We ran WC on GaInCuLiTe4 in I-4 (remark: doubtful: it includes the strain energy of another functional's geometry) and found that its energy of mixing from Cu2InGaTe4 and Li2InGaTe4 in the I-4 structure is 9.423 meV/atom.